Calculated properties

## CaCl6EuSn (P-6)
r2SCAN+rVV10 results
¹¹⁹Sn quadrupole splitting: 0.23 mm/s